{"compound": "the aqueous oxidation of the Si-Si bond of Si(OH)3-SiH3 (a cluster model of silicon) by ClO⁻", "system": "3 further explicit waters, etchant at 1 mol/L, one-step oxidation", "method": "r2SCAN-D4/SMD//B3LYP-D4", "remark": "this method missed its lab check; the change with temperature is unreliable", "log10 of the reaction rate per bond in 1/s from the Eyring equation at 80 °C with 1 M etchant": 6.8}
{"compound": "C dangling bond back-bonded to three Si atoms near the SiO2/4H-SiC(11-20) interface", "system": "0.8 Å into the 4H-SiC from interface 2, total charge 0, reaction: C• + H2 → C-H + H", "method": "HSE06 hybrid DFT", "remark": "one path at one site in one model; this method missed its lab check", "forward reaction barrier [eV]": 0.87, "back-reaction barrier, Eb,rev [eV]": 0.68, "reaction energy ΔEr (EFS − EIS) [eV]": 0.19}
{"compound": "chlorine-on-oxygen substitutional defect in amorphous indium-gallium-zinc oxide (In:Ga:Zn molar ratio of 1:4:1)", "system": "on a threefold-coordinated O site with Ga (1.83, 1.87 Å) and In (2.25 Å) neighbors in the pristine host", "method": "HSE06 hybrid DFT", "remark": "a learned potential made the glass; not checked against measurements; one site in one model", "O-vacancy filling reaction energy vs. ½Cl2 (q_empty = 0, q_filled = +1, EF at CBM, favorable below zero) [eV]": -1.93, "O-vacancy filling reaction energy vs. ½Cl2 (q_empty = +2, q_filled = +1, EF at CBM, favorable below zero) [eV]": -2.78}
{"compound": "tetragonal (P42/nmc) ZrO2 with Ga on 6.25% of the cation sites and compensating vacancies on 1.56% of the O sites", "system": "clamped to the polar phase's (001) plane at 0% biaxial strain, in its own lowest orientation, one quasi-random Zr30Ga2O63 cell", "method": "r2SCAN+rVV10", "remark": "this method missed its lab check", "⟨ε^S⟩, static relative permittivity": 42.8, "strain-clamped static relative permittivity normal to the film, fourfold axis perpendicular to the film normal": 55.4, "smallest principal static relative permittivity, strain-clamped": 18.6, "median principal value of the static relative permittivity tensor, constant strain": 54.1, "greatest principal value of the static relative permittivity tensor at zero strain change": 55.8}
{"compound": "bare TiN(100) slab", "system": "reaction [C4H9S]* + WF6 → F* + [C4H9S]WF5 at a full inhibitor layer of butanethiol (bound by BuSH → C4H9S* + ½ H2; 5.6 per nm²), less one molecule per cell,, at a gas pressure of 10 Pa, in a 1.78 nm² simulation cell", "method": "transition-state theory on rev-vdW-DF2//r2SCAN+rVV10", "remark": "not checked against measurements; an unconfirmed saddle; the reference layer relaxed to a lower form; with estimated vibrations", "Arrhenius Ea of the reaction from the adsorbed state at 400 °C [eV]": 0.72, "log10 of the first-order rate constant for reaction of the adsorbed species, in s⁻¹, at 400 °C": 5.4, "log10 of the probability of reaction per gas-surface collision at 400 °C": -7.6}
{"compound": "bare monoclinic ZrO2(-111)", "system": "surface O atom (bonded to N of the adsorbate; 2.7 Å above the adsorbate-free surface's top heavy atom) beside reacted NF3 (split into NO (with O from the slab, with no bond to the surface) and 3 × F (on Zr)), coverage 0.75 per nm²", "method": "HSE06 ΔSCF on r2SCAN+rVV10 geometries", "remark": "its lab check passed, but had no case like this; other products may be lower; less sure, as electrons probably drifted into a level that the hole pulls down; functionals disagree widely", "O 1s core-level binding energy (CLBE, from the surface's pre-adsorption vacuum level, aligned to one measured peak) [eV]": 542.65, "binding energy offset of the oxygen 1s photoemission peak from the substrate's own peak [eV]": 7.47}
{"compound": "manganese–lanthanum neutral-atom pair in isolation", "system": "lowest-energy state found, classical scattering from the repulsive branch, as a function of c.m. collision energy", "method": "scalar-relativistic ωB97M-V", "remark": "not checked against measurements", "σMT(E = 100 eV) [Å²]": 4.05, "σMT(E = 300 eV) [Å²]": 2.65, "σMT(E = 1000 eV) [Å²]": 1.49, "σMT(E = 3000 eV) [Å²]": 0.793}
{"compound": "amorphous In-Ga-Zn-O (In:Ga:Zn = 4:1:1)", "system": "In atom (bonded to 6 O; 3.36 Å from the defect) at interstitial H (charge -1; as a hydroxyl; nearest metals Zn at 2.3 Å, Ga at 2.5 Å, In at 2.5 Å, Zn at 2.7 Å and Ga at 2.8 Å)", "method": "LAK on r2SCAN geometries", "remark": "such values missed their lab check, which had only other elements; a learned potential made the glass; it may ionize in a larger cell; metals trap two of the electrons, and in HSE06 such forms are almost never as stable as charge +1", "C_Q(¹¹⁵In) [MHz]": -171}
{"compound": "GaAs(110) slab, initially bare, with Cl surface coverage of 13.3 atoms per square nanometre", "system": "reaction Cl(g) → Cl(surface), lateral cell area of 1.35 nm²", "method": "HSE06//r2SCAN+rVV10", "remark": "r2SCAN+rVV10 missed its lab check on metals; a rebuilt layer, which a real surface needn't reach", "mean reaction energy between zero coverage and this coverage [eV]": -2.68}
{"compound": "gas-phase reaction Ca(NMe2)2 → Ca(NMe2) + NMe2", "method": "r2SCAN-D4//PBE0-D3(BJ)", "remark": "not checked against measurements", "bond dissociation enthalpy at 298 K [kJ/mol]": 244.8}
{"compound": "Pca2_1 HfO2 (101) slab in vacuum (8 cation layers)", "system": "bulk P ∥ c, clean slab", "method": "LDA on r2SCAN+rVV10 geometries", "remark": "not checked against measurements; it may have no barrier to the lower form; only metastable", "vacuum level step across the film (positive-polarization side minus negative-polarization side) [eV]": -2.40}
{"compound": "wurtzite AlN with 8.33% La on the cation sublattice", "system": "(0001) thin film under 0% biaxial strain, one quasirandom Al44La4N48 supercell", "method": "DFT-LDA", "remark": "the same calculation in r2SCAN+rVV10 missed its lab check", "high-frequency dielectric constant perpendicular to the c axis": 5.02, "high-frequency dielectric constant parallel to the c axis": 5.19}